Calculated properties

At the optB86b-vdW level, Li2Pd3B (No. 212) shows an E_form of -0.44 eV atom⁻¹.

At the GGA-PBEsol level, Mg7Si4O14(OH)2 (No. 5) shows an E_form of -2.67 eV atom⁻¹.